| formula | symmetry | case | functional | remark | E_surf [J/m²] |
|---|---|---|---|---|---|
| CoNiB | Fdd2 | (010) surface, 6.9 Å film | DFT-r2SCAN | doubtful: it includes the strain energy of another functional's geometry | 2.53 |
| YZn2Ga intermetallic | P6_3/mmc | (10-10) surface plane, 7.4 Å film | DFT-PBEsol | - | 1.44 |